Calculated properties

* CaBa5 (Amm2): DFT-LDA (remark: doubtful: it relaxed to a cell whose proportions differ from the given one's by over 8%) E_form 0.08 eV atom⁻¹
* In2Au3Pd6Sb (Immm): r2SCAN meta-GGA mean density of states in a window of roughly ±0.4 eV centred on E_F 0.389 states/eV per atom
* Ba2Sr2Au2O (I4/mmm): TM (remark: doubtful: it includes the strain energy of another functional's geometry) E_form -0.99 eV atom⁻¹
* PtAu5Cu6 (Immm), (001) surface, 17.7 Å film: PET-OMat-S (machine-learned potential) surface formation energy 1.18 J/m²